Calculated properties

cubic intermetallic TiTaMnIr [F-43m], (110)-oriented surface, 4.3 Å thick layer
functional: rMS-RPBEl
remark: doubtful
spin polarisation near the Fermi level: -21.68 %
largest spin moment on one atom: 1.749 μB

L21 TaCo₂Al, substitutional cadmium on the aluminum site, substitution level 1/8
functional: hybrid DFT (HSE06)
remark: doubtful
spin polarisation near the Fermi level: 5.55 %

RuCo2Al3 [P4/mmm], (110) surface, 4.1 Å film
functional: HSE12
spin polarisation near the Fermi level: 43.73 %

tetragonal intermetallic FeNiZn₂ [P4/mmm], (110)-oriented surface, 3.7 Å thick layer
functional: DFT (r2SCAN)
remark: doubtful
spin polarisation near the Fermi level: -21.30 %